{"compound": "Cs2Rb2Li2BiSb", "space_group": "No. 6", "method": "r2SCAN", "ρ [g cm⁻³]": 3.823, "mean NN distance [Å]": 3.265, "a [Å]": 6.884, "cell parameter along the b axis [Å]": 6.627, "lattice parameter c [Å]": 7.693, "cell angle beta (conventional cell) [°]": 104.8}
{"compound": "Ga2AlNP2", "space_group": "Imm2", "system": "at 8 GPa", "method": "HSE06", "calculated direct band gap [eV]": 1.297}